Computed values

K2SeO4 (P21/c) by r²SCAN+rVV10 => mass per unit volume 3.53 g/cm^3, energy relative to competing phases 303 meV atom⁻¹, cohesive energy of the solid 3.57 eV/atom; vs expt.: K2SeO4 (phase II, orthorhombic Pnam, Pnma): density = 3.032 g/cm³
Ba2SnBi2 intermetallic (Immm) by r²SCAN+rVV10 => mass per unit volume 7.16 g/cm^3, energy relative to competing phases 42 meV atom⁻¹, cohesive energy of the solid 3.48 eV/atom, D(EF) 0.45 per eV per atom
CdSbAs (C2) by r²SCAN+rVV10 => mass per unit volume 6.12 g/cm^3, energy relative to competing phases 27 meV atom⁻¹, cohesive energy of the solid 2.47 eV/atom
Sr2CuGa7 intermetallic (P-4m2) by r2SCAN => mass per unit volume 5.97 g/cm^3, energy relative to competing phases 9 meV atom⁻¹, cohesive energy of the solid 3.18 eV/atom, D(EF) 0.27 per eV per atom
lead zirconium oxide PbZrO4 (I41/a) by r²SCAN+rVV10 => mass per unit volume 8.32 g/cm^3, energy relative to competing phases 38 meV atom⁻¹, cohesive energy of the solid 5.79 eV/atom
barium terbium oxide BaTb2O4 (Pnma) by r²SCAN+rVV10 => mass per unit volume 7.89 g/cm^3, energy relative to competing phases -40 meV atom⁻¹
Mg6VO8 (Fm-3m) by r²SCAN+U => mass per unit volume 3.64 g/cm^3, energy relative to competing phases 25 meV atom⁻¹
ordered ZnSe0.8S0.2 (R3m) by r2SCAN => mass per unit volume 5.07 g/cm^3, energy relative to competing phases 8 meV atom⁻¹, cohesive energy of the solid 2.91 eV/atom